Calculated properties

TiMo2 (Fmmm), (010) surface, 11.4 Å film by DFT (PBE) → γ_surf 2.4 J/m²
SnIn₂ (No. 12), (010) surface plane, thickness t = 8.4 Å by revPBE (remark: doubtful: it includes the strain energy of another functional's geometry) → γ_surf 0.3 J/m²
Sn₃SSe₂ (No. 164), (101̄0) surface plane, thickness t = 3.6 Å by DFT (PBE) (remark: doubtful: it includes the strain energy of another functional's geometry) → γ_surf 0.4 J/m²
B1 HfN, (001) surface plane, thickness t = 6.7 Å by DFT (PBE) (remark: doubtful: it includes the strain energy of another functional's geometry) → γ_surf 1.4 J/m²
MnP-type WP (No. 62), (001) surface plane, thickness t = 9.3 Å by PET-OMAD-S (machine-learned potential) → γ_surf 2.4 J/m²
ZrO2 (C2/m), (100) surface, 19.0 Å film by DFT-LDA (remark: doubtful: it includes the strain energy of another functional's geometry) → γ_surf 1.1 J/m²; vs experimental value: ZrO2 (amorphous): mean surface energy 0.7 J/m² (surface enthalpy, derived from experimental data)
Zn₂MgO₃ (No. 5), (100) surface plane, thickness t = 9.7 Å by DFT (PBE) → γ_surf 1.2 J/m²
PtZrSi₂ (No. 26), (010) surface plane, thickness t = 20.8 Å by PET-OMat-S (machine-learned potential) → γ_surf 2.1 J/m²
fluorite-type Ga₂Au, (111) surface plane, thickness t = 10.5 Å by PET-OMAD-S (machine-learned potential) → γ_surf 0.6 J/m²
hexagonal close-packed Os, (101̄0) surface plane, thickness t = 11.8 Å by PET-OMat-S (machine-learned potential) → γ_surf 3.3 J/m²
NaAg2SbS4 (I-42m), (100) surface, 9.1 Å film by PET-OMAD-S (machine-learned potential) → γ_surf 0.3 J/m²
GaScMgO₄ (No. 160), (112̄0) surface plane, thickness t = 4.9 Å by r2SCAN meta-GGA → γ_surf 1.5 J/m²